DFT results

When rock-salt LaSb (Fm-3m) is calculated with GGA-PBEsol (remark: doubtful), the electronic DOS in a window of about ±0.2 eV centered on the Fermi energy is 0.171 states/eV per atom.
We ran RPBE on tetragonal HfNi2Si2 (I4/mmm, tetragonal) (+1% uniaxial strain parallel to [001]) and found that its electronic DOS in a window of about ±0.2 eV centered on the Fermi energy is 0.563 states/eV per atom, its elastic strain energy is 0.919 meV/atom and its σ_uniaxial (tensile > 0) is 1.622 GPa.
We ran AM05 on tetragonal LaCuAl3 (I4mm, tetragonal) and found that its electronic DOS in a window of about ±0.2 eV centered on the Fermi energy is 0.274 states/eV per atom.
When body-centered cubic Au is calculated with PW91 (remark: doubtful), the electronic DOS in a window of about ±0.2 eV centered on the Fermi energy is 0.294 states/eV per atom.
When omega-phase Ti is calculated with SCAN, the electronic DOS in a window of about ±0.2 eV centered on the Fermi energy is 0.878 states/eV per atom and the Fermi velocity averaged over the Fermi surface is 2.164 10⁵ m/s.
When CoNiB (Ima2) (-1.5% biaxial strain in the (001) plane) is calculated with GGA-PBEsol, the electronic DOS in a window of about ±0.2 eV centered on the Fermi energy is 1.064 states/eV per atom, the DOS spin polarization near E_F is -43.53 % and the maximum site-projected spin moment is 0.657 μ_B.
We ran GGA-PBEsol on cubic Ge (Ia-3, cubic) (+3% biaxial strain parallel to (110)) and found that its electronic DOS in a window of about ±0.2 eV centered on the Fermi energy is 0.210 states/eV per atom, its elastic strain energy is 14.99 meV/atom and its mean in-plane stress σ_∥ (positive = tensile) is 3.656 GPa.
We ran GGA-PBE on cubic Si4GeC3 (P-43m, cubic) (remark: doubtful) and found that its electronic DOS in a window of about ±0.2 eV centered on the Fermi energy is 0.121 states/eV per atom.
When TiMoCN (P3m1) (-3.6% biaxial strain in the (10-10) plane, other dimensions held) is calculated with GGA-PBEsol, the electronic DOS in a window of about ±0.2 eV centered on the Fermi energy is 0.339 states/eV per atom, the elastic strain energy is 71.66 meV/atom and the mean in-plane stress σ_∥ (positive = tensile) is -34.21 GPa.
When trigonal Ga3AsSb2 (P3m1, trigonal) (with the lattice vectors of In3AsSb2) is calculated with DFT-LDA (remark: doubtful), the electronic DOS in a window of about ±0.2 eV centered on the Fermi energy is 0.083 states/eV per atom.
We ran vdW-DF on SrPt3O6 (Cmmm) and found that its electronic DOS in a window of about ±0.2 eV centered on the Fermi energy is 0.247 states/eV per atom.
When orthorhombic CuGaO2 (Cmc21, orthorhombic) (+3% biaxial strain parallel to (010)) is calculated with r2SCAN+rVV10, the electronic DOS in a window of about ±0.2 eV centered on the Fermi energy is 0.225 states/eV per atom.